Simulation summary

[RPBE + transition-state theory with r²SCAN vibrations] pentatungsten trisilicide (W5Si3) in I4/mcm, No. 140, W-rich by 0.2 at.% (remark: the same calculation in r2SCAN missed its lab check on diffusion in compounds; leaves out a mechanism that could be faster; a lower path may exist): local Arrhenius slope −k_B ∂ln D/∂(1/T) at 300 °C for net-transport, non-tracer D of W along c = 3.21 eV, log10 of the mass-transport (non-tracer) diffusion coefficient of W along the c axis in cm²/s at 100 °C = -44.0, log10 of the mass-transport (non-tracer) diffusion coefficient of W along the c axis in cm²/s at 300 °C = -28.9, log10 of the mass-transport (non-tracer) diffusion coefficient of W along the c axis in cm²/s at 400 °C = -24.7